First-principles data

[RPBE] hexagonal Pd3Pt3GeSi2 [P-6]: calculated VBM–CBM gap = 0.00 eV
[LDA] orthorhombic TaTi2Al6 [C222], at 20 GPa (remark: doubtful: the average over energy may be far from the value at the Fermi level itself, and can even change the other way): density of states within about 0.2 eV of the Fermi energy = 1.069 states/eV per atom